r2SCAN+rVV10 on rescaled rev-vdW-DF2 geometries predicts that Sb on one top-plane Si site of the Si-terminated hexagonal MoSi₂(101̄1) surface (remark: the same calculation in rev-vdW-DF2 missed its lab check on pure metals) has a substitution energy (Sb taken from gaseous SbH3 minus 3/2 H2, Si returned to solid Si) of -2.14 eV and a segregation energy (from the like site 4.5 Å deep, negative if this site is favored) of -2.97 eV.
HSE06 gives S on C's site in 4H-SiC (P63mc) (4H polytype, charge +1, spin 1/2, on the hexagonal site of C, about Cs symmetry, nucleus: C with 4 Si at 1.88 to 1.89 Å, 3.56 Å from the atom with the most spin, mean of 2 alike) an isotropic ¹³C hyperfine coupling a of 23.6 MHz, an axial ¹³C hyperfine coupling b (A∥ = a + 2b) of 0.19 MHz, a net spin on the atom (in its Voronoi cell) of 0.004 electrons and a net s spin on the atom (in its PAW sphere) of 0.003 electrons.
ωB97M-V//r2SCAN+rVV10 predicts that SiMe3Cl adsorbed on fluorinated MgO(111), with 13.1 bridging F per nm² (adsorbed as the whole molecule, 1.09 per square nanometre) (remark: not checked against measurements) has an adsorption energy (negative if bound) of -0.33 eV.
r2SCAN gives the complex formed by F on the O site and a Ga vacancy in β-Ga₂O₃ (C2/m) (CN(Ga site) = 4 O at 1.84 Å on average, CN(O site) = 3 Ga at 1.91 Å on average, total moment 2 μ_B in the 0 charge state and 1 μ_B in the -1 charge state) (remark: this method missed its lab check) a transition level above valence band (0/-1) of 0.48 eV and a transition level below conduction band (0/-1) of 2.55 eV.
r2SCAN with half a core hole predicts that an O atom (neighbours Ga at 1.88 Å (which has 5 O), Ga at 1.91 Å (5 O), In at 2.14 Å (4 O)) in amorphous In-Ga mixed oxide with a molar In-to-Ga ratio of 1:5 (pristine, quenched model 7, 1 eV broadening, energies calibrated against the measured ZnO peak) (remark: not checked against measurements; a learned potential made the glass) has a peak cross-section of the O K-edge absorption (1st of 3 peaks) of 1.38 Mb, a peak cross-section of the O K-edge absorption (2nd of 3 peaks) of 0.61 Mb and a peak cross-section of the O K-edge absorption (3rd of 3 peaks) of 0.51 Mb.
ωB97M-V with measured sublimation enthalpies and rev-vdW-DF2's formation energy of the solid gives the reaction 11/2 Al(N(CH3)2)3(g) + Ni(CH2CHCH2)Cp(g) → NiAl3(s) + 5/2 AlCp(g) + 12 CH3NCH2(g) + 9/2 HCN(g) + 16 H2(g) (remark: this method missed its lab check) a reaction enthalpy at 298 K of 26.51 eV.
HSE06//r2SCAN+rVV10 predicts that the removal of one surface atom as GeO(g) on H-capped Ge(110) (H:Ge = 1:1 in the top layer) carrying 4.4 adsorbed O per nm² (lateral cell area of 1.36 nm²) (remark: not checked against measurements; an upper bound) has a removal energy (at the easiest site found, with any ligands taken from the surface) of 3.63 eV.
RPBE on r2SCAN+rVV10 geometries predicts that a wurtzite-type Al₀.₆₇Sc₀.₃₃N(0001) capacitor with Ti-terminated TiN(111) electrodes at zero bias (8 ML (cation planes), minority cation in zigzag chains, rocksalt TiN strained in-plane to the film, sharp interfaces, single domain, interfacial metal layer of the top electrode replaced by Pt, P pointing away from the top interface) (remark: the same calculation in HSE06 missed its lab check; the electrode is strained by up to 5.6%; an electrode reconstructed) has an electron barrier (interface that the polarization points away from) of 1.50 eV, an electron barrier (interface that the polarization points toward) of 1.53 eV, a hole barrier (interface that the polarization points away from) of 1.47 eV and a hole barrier (interface that the polarization points toward) of 1.45 eV.
r2SCAN+rVV10 gives erbium-doped HfO₂ in the polar Pca2_1 phase, Er on 6.25% of cation sites with compensating V_O on 1.56% of O sites (-2% biaxially strained (111) film, disorder represented by a single Hf₃₀Er₂O₆₃ SQS, concerted polarization flip via Pbcm as the oxygens pass between cations from one side of their plane to the other) a mean travel of the anions relative to the cations of 0.675 Å and an effective charge of an anion over its travel of -2.03 e.
r2SCAN on HSE06 geometries predicts that the complex formed by Mn on the Ga site and Zn on the Ga site in GaN (charge -1, spin 2, about Cs symmetry, nucleus: Ga with 4 N at 1.93 to 1.95 Å, 3.21 Å from the atom with the most spin, mean of 2 alike) has a quadrupole coupling eQVzz/h of ⁶⁹Ga of -4.31 MHz and a net spin on the atom (in its Voronoi cell) of 0.010 electrons.
DD-r2SCAN gives Te on the Sb site in GaSb (energetically preferred configuration in each charge state) (remark: not checked against measurements) an isotropic principal value of the elastic dipole (positive if it expands the crystal) (charge +1, Fermi level at the valence band top) of 2.2 eV.
r2SCAN+rVV10//rev-vdW-DF2 predicts that the formation of Zn(C₂H₅)* and C₂H₅* from Zn(C₂H₅)₂* on the (0001) facet of Ru already carrying 4.9 C₂H₅* per nm² (simulation cell of 1.02 nm² in the surface plane) (remark: the same calculation in rev-vdW-DF2 missed its lab check on clean surfaces' barriers; the layer has a lower arrangement that the search missed; the search may have missed a lower arrangement of the layer; no saddle, as the path falls straight to the products) has an energy of the proposed path's top relative to the gas-phase reactant of -1.20 eV.